Computed values

When a (10-10)-oriented surface of Ti-Nb-Al compound Ti2NbAl3 [P-3m1, No. 164] (film 15.6 angstroms in thickness) is calculated with DFT (LDA) (remark: doubtful: it includes the strain energy of another functional's geometry), the surface energy is 2.16 J/m².
When a freestanding sheet of VSnSe2S2 is calculated with DFT-PBEsol (remark: doubtful: the average over energy may be far from the value at the Fermi level itself, and can even change the other way), the DOS near EF (about ±0.4 eV) is 0.449 states/eV per atom.